Computed values

According to HSE06 hybrid DFT, a chemically disordered alloy of Pb₀.₀₅₇Zn₀.₉₄₃Te in F4̄3m has a calculated band gap with SOC of 1.80 eV. At the HSE06 hybrid DFT level, a chemically disordered alloy of ZnSi₀.₅Sn₀.₅P₂ in I4̄2d shows a calculated band gap with SOC of 1.94 eV, a calculated min. direct gap of 1.97 eV and a calculated band gap bowing parameter of 0.44 eV. According to HSE06 hybrid DFT, a chemically disordered alloy of CuGa₀.₆₂₅Al₀.₃₇₅Se₂ in I4̄2d has a calculated band gap with SOC of 1.63 eV and a calculated band gap bowing parameter of 0.23 eV. According to r2SCAN+rVV10, ordered Ta₁.₅Nb₀.₅Se in P4mm has a calculated band gap with SOC of 0.00 eV. At the HSE06 hybrid DFT level, a chemically disordered alloy of In₀.₅Y₀.₅TaO₄ in P2/c shows a calculated band gap with SOC of 5.44 eV. According to HSE06 hybrid DFT, a chemically disordered alloy of ZnGa₀.₅Al₁.₅O₄ in Fd3̄m has a calculated band gap with SOC of 5.56 eV and a calculated band gap bowing parameter of 0.48 eV. At the r2SCAN meta-GGA level, Rh₃Bi₂Se₂ in C2/m shows a calculated band gap with SOC of 0.00 eV. According to r2SCAN+rVV10, ScPTe in Pmmn has a calculated band gap with SOC of 0.00 eV.